Calculated properties

The (01-15) facet of rhombohedral Ti5Si2N3 in R-3m was studied in r2SCAN, where its surface energy equals 1.86 J/m².
Within r2SCAN, the (11-20) facet of rhombohedral Sr6CdSn(BO3)6 in R-3 is found to have a surface energy of 0.96 J/m².
The (100) surface of LaAu2Al3 in C2/m was studied in r2SCAN, where its surface energy equals 1.18 J/m².
The (321) facet of tetragonal YPt2Zn4 in I4/mmm was studied in r2SCAN, where its surface energy equals 1.24 J/m².
The (110) facet of tetragonal Ta5W2 in I4/mmm was studied in r2SCAN, where its surface energy equals 2.80 J/m².
The (21-30) surface of Zr6CuBi2 in P-62m was studied in r2SCAN+rVV10, where its surface energy equals 1.73 J/m².
The (110) facet of tetragonal ordered In0.75Al0.25P in I-42m was studied in r2SCAN, where its surface energy equals 0.80 J/m².
Within r2SCAN+D4, the (0001) facet of rhombohedral Bi2SeS2 in R-3m is found to have a surface energy of 0.12 J/m².